Computed values

| compound | symmetry | system | method | remark | result |
|---|---|---|---|---|---|
| wurtzite AlN | P63mc | Bi on Al's site, neutral, 1e20 defects/cm³, averaged over directions | PBEsol (partly with r²SCAN force constants) + T-matrix and Boltzmann transport | the same calculation in r2SCAN missed its lab check | lattice thermal conductivity at 300 K (free paths limited by boundaries to 20 nm) 26.6 W/(m K); lattice thermal conductivity at 300 K (free paths limited by boundaries to 100 nm) 51.4 W/(m K); lattice thermal conductivity at 300 K (free paths limited by boundaries to 1000 nm) 71.2 W/(m K) |
| SiH3 on the Ni/Si-terminated NiSi(010) surface (b < a < c setting) | - | - | optB88-vdW//rev-vdW-DF2 | the same calculation in rev-vdW-DF2 missed its lab check; a pose with a barely broken bond is lower; some starts fell apart, so it may be short-lived | formation energy (against SiH4(g) and H2(g)) -0.80 eV |
| Ag_5 cluster on α-cristobalite SiO2(101) with 4.9 single silanols per nm² | - | lowest form found, unreacted with the surface | r²SCAN+rVV10 | this method missed its lab check; the flat form isn't level | binding energy per atom against isolated adatoms (positive if bound) 1.25 eV; energy per atom relative to the bulk metal 1.51 eV; binding energy per atom against free atoms (positive if bound) 1.66 eV; energy to split into adsorbed clusters of 3 and 2 atoms 1.51 eV |
| Ni1 Si2 | - | A-type step on the (111) surface, fluorite structure, unreconstructed, terrace ending in a whole Si-Ni-Si layer, one layer high, from the vicinal (113) surface with terraces 5.5 Å wide, second lowest-energy edge termination in PBEsol at midway chemical potentials, whose least coordinated atom is Si with 5 neighbours, with 1 more Si atom per period than the crystal and its terraces would have | GGA-PBEsol | - | lowering of the step energy by relaxation (per period) 83 meV; number of missing neighbours per period (within 2.80 Å, beyond the terraces') 2.67; step period 3.81 Å; step height 3.11 Å |